First-principles data

compound; space group; method; remark; result
tetragonal Zn5S4Se; I-4; DFT-r2SCAN; without LO-TO splitting; highest optical phonon frequency at Γ 333 cm-1
CsRbBr2; P4/mmm; SCAN+rVV10; -; V/N 36.4 Å3/atom
ScAu2Zn; Fm-3m; TM; -; V/N 17.0 Å3/atom
monoclinic Ca2N2Cl; C2/c; DFT-PBEsol; -; V/N 16.4 Å3/atom